{"compound": "Y4N3", "space_group": "R-3m", "method": "GGA-PBEsol", "atomic volume [Å3/atom]": 16.9}
{"compound": "Ca5Sn2As6", "space_group": "Pbam", "method": "r2SCAN+rVV10", "atomic volume [Å3/atom]": 25.4}
{"compound": "Sr16Y7Bi8MnO48", "space_group": "P-1", "method": "r2SCANh", "atomic volume [Å3/atom]": 14.5}
{"compound": "Rb3NaW2O8", "space_group": "P-3m1", "method": "r2SCAN+rVV10", "atomic volume [Å3/atom]": 17.9}
{"compound": "Ti3N2", "space_group": "P-3m1", "method": "r²SCAN", "atomic volume [Å3/atom]": 11.3}
{"compound": "ordered AlTe0.5Se0.5", "space_group": "P-6m2", "method": "r2SCAN+rVV10", "atomic volume [Å3/atom]": 28.0}
{"compound": "Ba8Pt7ZrTe8O48", "space_group": "P312", "method": "r2SCANh", "atomic volume [Å3/atom]": 15.4}
{"compound": "Bi2SbTe3", "space_group": "P-3m1", "method": "r2SCAN+D4", "atomic volume [Å3/atom]": 34.5}
{"compound": "Hf15Ti16NiAl16", "space_group": "P-3m1", "system": "no spin", "method": "r²SCAN", "atomic volume [Å3/atom]": 17.9}
{"compound": "AgSi2P3", "space_group": "Cc", "method": "r2SCAN+rVV10", "atomic volume [Å3/atom]": 19.2}
{"compound": "Cu2GaAlTe4", "space_group": "I-4", "method": "r2SCAN+rVV10", "atomic volume [Å3/atom]": 27.0}
{"compound": "K16Si7CSe8S16", "space_group": "Cm", "method": "r2SCAN+rVV10", "atomic volume [Å3/atom]": 27.6}
{"compound": "La15LuSi24O72", "space_group": "P1", "method": "r²SCAN", "atomic volume [Å3/atom]": 14.4}
{"compound": "Ca2MnPt2", "space_group": "Immm", "method": "r²SCAN", "atomic volume [Å3/atom]": 21.5}
{"compound": "Ti7Se", "space_group": "Fm-3m", "method": "r²SCAN", "atomic volume [Å3/atom]": 16.6}
{"compound": "Cd3Zn8SnTe12", "space_group": "P1", "method": "HSEsol", "atomic volume [Å3/atom]": 30.2}